compound  space group  method  energy of formation [eV per atom]
La3Si3F2  Cmcm  GGA-PBEsol  -1.87